DFT results

crystal; symmetry; system; experiment; theory; remark; result
Sr₂MgIrO₆; Fm3̄m; (001)-plane biaxial strain: -1.2%; -; PBE; not the ground state; "density 6.545 g cm⁻³; nearest-neighbor distance averaged over all atoms 2.106 Å; min. Ir–1NN distance 1.922 Å; maximum first-shell bond length around iridium 1.944 Å; out-of-plane strain normal to (001) 0.860 %"
Ta₂WTiO₈; Pm; -; -; PBE; -; "density 8.628 g cm⁻³; nearest-neighbor distance averaged over all atoms 2.005 Å; a-axis lattice constant 4.880 Å; unit-cell edge length b 2.909 Å; lattice constant c 9.784 Å; angle between the a and c axes of the conventional cell 90.91 °"
Li2LaNdO4; I-4m2; -; -; PBEsol; -; "density 5.074 g cm⁻³; nearest-neighbor distance averaged over all atoms 2.308 Å; a-axis lattice constant 4.544 Å; lattice constant c 11.44 Å; average distance from the Li site to its 4 nearest neighbors 2.308 Å"
AgSnAs; P42/mmc; -; -; PBEsol; -; "density 6.552 g cm⁻³; nearest-neighbor distance averaged over all atoms 2.607 Å; a-axis lattice constant 4.900 Å; lattice constant c 6.364 Å; average distance from the Sn site to its 4 nearest neighbors 2.921 Å"
W4S3Se5; P3m1; P3m1 order with 10% unlike pairs; -; PBE+D3(BJ); -; "density 8.975 g cm⁻³; nearest-neighbor distance averaged over all atoms 2.483 Å; a-axis lattice constant 3.231 Å; lattice constant c 25.10 Å"
MoAg; Cmmm; -; -; r²SCAN; -; "density 10.47 g cm⁻³; nearest-neighbor distance averaged over all atoms 2.642 Å; a-axis lattice constant 3.452 Å; unit-cell edge length b 4.000 Å; lattice constant c 4.681 Å; average distance from the Mo site to its 14 nearest neighbors 2.959 Å"
Sc₄AlN₅; C2/m; -; -; PBEsol; -; "density 4.311 g cm⁻³; nearest-neighbor distance averaged over all atoms 2.171 Å; a-axis lattice constant 10.30 Å; unit-cell edge length b 3.111 Å; lattice constant c 7.618 Å; angle between the a and c axes of the conventional cell 119.2 °"
ZnIn; C2/m; -; -; PBEsol; -; "density 7.447 g cm⁻³; nearest-neighbor distance averaged over all atoms 2.843 Å; a-axis lattice constant 5.812 Å; unit-cell edge length b 3.299 Å; lattice constant c 4.631 Å; angle between the a and c axes of the conventional cell 115.2 °"
B1 LiCl; -; (001)-plane biaxial strain: +2%; unstrained LiCl (Fm-3m): density = 2.07 g/cm³ (theoretical density); PBEsol; -; "density 2.110 g cm⁻³; nearest-neighbor distance averaged over all atoms 2.500 Å; min. Cl–1NN distance 2.500 Å; maximum first-shell bond length around chlorine 2.583 Å; out-of-plane strain normal to (001) -1.262 %"
CrZr₂N₃; I4/mmm; -; -; PBE; -; "density 6.722 g cm⁻³; nearest-neighbor distance averaged over all atoms 2.135 Å; a-axis lattice constant 3.199 Å; lattice constant c 13.35 Å; average distance from the Cr site to its 6 nearest neighbors 2.231 Å"
CSi₁₁; Cm; -; -; PBEsol; -; "density 2.451 g cm⁻³; nearest-neighbor distance averaged over all atoms 2.201 Å; a-axis lattice constant 13.81 Å; unit-cell edge length b 3.691 Å; lattice constant c 8.883 Å; angle between the a and c axes of the conventional cell 106.2 °"
InGaSb2; Ima2; -; -; PBEsol; -; "density 5.629 g cm⁻³; nearest-neighbor distance averaged over all atoms 2.697 Å; a-axis lattice constant 8.940 Å; unit-cell edge length b 8.949 Å; lattice constant c 12.63 Å"
L12 LaPb₃; -; (001)-plane biaxial strain: -1%; -; r²SCAN; -; "density 10.47 g cm⁻³; nearest-neighbor distance averaged over all atoms 3.464 Å; min. La–1NN distance 3.464 Å; maximum first-shell bond length around lanthanum 3.509 Å; out-of-plane strain normal to (001) 1.528 %"
Cr3Si-type V₃Ge; -; (001)-plane biaxial strain: -3%; -; r²SCAN; -; "density 7.276 g cm⁻³; nearest-neighbor distance averaged over all atoms 2.364 Å; min. Ge–1NN distance 2.589 Å; maximum first-shell bond length around germanium 2.675 Å; out-of-plane strain normal to (001) 2.728 %"
K₄HfCO₆; Imm2; -; -; PBEsol; -; "density 3.521 g cm⁻³; nearest-neighbor distance averaged over all atoms 1.941 Å; a-axis lattice constant 6.695 Å; unit-cell edge length b 10.20 Å; lattice constant c 6.119 Å; average distance from the Hf site to its 3 nearest neighbors 1.944 Å"
Zn₄Te₃S; P4̄3m; (001)-plane biaxial strain: -0.8%; -; PBEsol; -; "density 5.526 g cm⁻³; nearest-neighbor distance averaged over all atoms 2.465 Å; min. Te–1NN distance 2.605 Å; maximum first-shell bond length around tellurium 2.607 Å; out-of-plane strain normal to (001) 0.893 %"